Crystal & Space group & Case & Functional & Remark & Conduction-band effective mass [m_0] \\
\hline
C₁₈H₁₂ & C2/c & at a pressure of 2 GPa & SCC-DFTB+LJ (tight binding) & doubtful & 4.73 \\
SrPbNb4O12 & P2/m & - & r²SCAN & - & 0.86 \\
Ga4CO4 & Cmc21 & - & TPSS & - & 0.26 \\
InGa2Sc3N6 & Amm2 & -1% biaxial strain in the (001) plane & GGA-PBEsol & - & 0.11 \\